Computed values

TASK gives interstitial H near the interface of Al2O3 on As-terminated In0.5Ga0.5As(001) (in In$_{0.5}$Ga$_{0.5}$As at a distance of 1.6 Å from its lower As-terminated (001) interface with Al$_{2}$O$_{3}$ (no. 2), 1-fold As-coordinated at q = +1, 1-fold at q = -1) (remark: one site in one model; a metastable level in HSE06; not converged with the cell's size; the same calculation in HSE06 missed its lab check) a defect transition level (0/-1) above E$_{V}$ of In$_{0.5}$Ga$_{0.5}$As of 0.44 eV.